HgB2Si8N8 (P-3m1) by DFT-LDA => volume 18 Å³/atom
Au$_2$Cs$_2$Se$_3$S (Amm2) by r2SCAN meta-GGA => mean electron mass 0.60 m_e